* cyclo[CH(SiH₃)CHCHCHCH]* → (Cp)* + SiH₃* on the Mo/Si-terminated tetragonal MoSi₂(110) surface: harmonic transition-state theory on optB88-vdW//rev-vdW-DF2 (remark: the same calculation in rev-vdW-DF2 missed its lab check on barriers; the barrier may be far too high, as the path may not begin at the reactant's lowest pose) log10 of the forward rate constant in s⁻¹ (200 °C) 1.9, log10 of the forward rate constant in s⁻¹ (300 °C) 4.0, log10 of the forward rate constant in s⁻¹ (400 °C) 5.4, log10 of the backward rate constant in s⁻¹ (300 °C, per site at unit coverages) 5.8, log10 of the reaction probability per collision from the gas (300 °C) 0.0
* reaction ScCp3* → Sc(cyclo[CCHCHCHCH])Cp2* + H* on Al/Sc-terminated Al3Sc(111) precovered with 15.3 Al per nm², 2.03 nm² cell: harmonic transition-state theory on RPBE//rev-vdW-DF2 (remark: the surface itself rearranges; the barrier may be too high, as the path starts above the reactants' lowest state; a lower path, on which other bonds change too, may exist; the barrier may be too low, as DFT didn't follow the whole path; may be too fast, as any rise to the separated fragments isn't counted) log10 of the forward rate constant in s⁻¹ (200 °C) 0.8, log10 of the forward rate constant in s⁻¹ (300 °C) 2.8, log10 of the forward rate constant in s⁻¹ (400 °C) 4.2
* formation of cyclo[CH₂CH₂CH₂CH₂CH₂CH₂CH₂CH]* and H* from cyclo[CH₂CH₂CH₂CH₂CH₂CH₂CH₂CH₂]* on the Ir(100) facet: harmonic transition-state theory on RPBE//rev-vdW-DF2 (remark: the reactant is unbound in this method, so this means little) log10 of the forward rate constant in s⁻¹ (200 °C) 9.0, log10 of the forward rate constant in s⁻¹ (300 °C) 9.6, log10 of the forward rate constant in s⁻¹ (400 °C) 10.1
* OCFO(a) → CFO(a) + O(a) on the Cu(111) facet: harmonic transition-state theory on rev-vdW-DF2 (remark: this method missed its lab check on barriers) log10 of the forward rate constant in s⁻¹ (200 °C) -7.6, log10 of the forward rate constant in s⁻¹ (300 °C) -4.1, log10 of the forward rate constant in s⁻¹ (400 °C) -1.6, log10 of the backward rate constant in s⁻¹ (300 °C, per site at unit coverages) 6.8
* the reaction Pt(CH3)3(Cp)* → Pt(CH2)(CH3)2(Cp)* + H* on Pt(111): harmonic transition-state theory on r2SCAN+rVV10//rev-vdW-DF2 (remark: the same calculation in rev-vdW-DF2 missed its lab check on barriers) log10 of the forward rate constant in s⁻¹ (200 °C) 4.0, log10 of the forward rate constant in s⁻¹ (300 °C) 5.5, log10 of the forward rate constant in s⁻¹ (400 °C) 6.6, log10 of the reaction probability per collision from the gas (300 °C) 0.0
* the reaction Si2Cl6* → 2 SiCl3* on Si-terminated NiSi2(111) precovered with 15.6 Si per nm², 1.15 nm² cell: harmonic transition-state theory on optB88-vdW//rev-vdW-DF2 (remark: the same calculation in rev-vdW-DF2 missed its lab check on clean surfaces' barriers; a lower path, on which other bonds change too, may exist; only an estimate, as no saddle converged; may be too fast, as any rise to the separated fragments isn't counted; further bonds break past the saddle) log10 of the forward rate constant in s⁻¹ (200 °C) -7.2, log10 of the forward rate constant in s⁻¹ (300 °C) -3.4, log10 of the forward rate constant in s⁻¹ (400 °C) -0.6, log10 of the reaction probability per collision from the gas (300 °C) -15.5
* reaction PtF6* → PtF5* + F* on Si-terminated PtSi(011) (axes b < a < c) precovered with 3.8 CH3 per nm², 1.58 nm² cell: harmonic transition-state theory on rev-vdW-DF2 (remark: this method missed its lab check on clean surfaces' barriers; an adsorbed state may be short-lived; it may split as it lands; no saddle, as the path falls straight to the products; may be too fast, as any rise to the separated fragments isn't counted; further bonds break past the saddle) log10 of the forward rate constant in s⁻¹ (200 °C) 13.0, log10 of the forward rate constant in s⁻¹ (300 °C) 13.1, log10 of the forward rate constant in s⁻¹ (400 °C) 13.1
* the reaction Ru(C6H6)(chd)* + O* → Ru(chd)* + cyclo[CH(O)CHCHCHCHCH]* on Ru(10-11), chd: 1,3-cyclohexadiene: harmonic transition-state theory on RPBE//rev-vdW-DF2 (remark: only an estimate, as no saddle converged) log10 of the forward rate constant in s⁻¹ (200 °C, per site at unit coverages) 1.7, log10 of the forward rate constant in s⁻¹ (300 °C, per site at unit coverages) 3.6, log10 of the forward rate constant in s⁻¹ (400 °C, per site at unit coverages) 5.0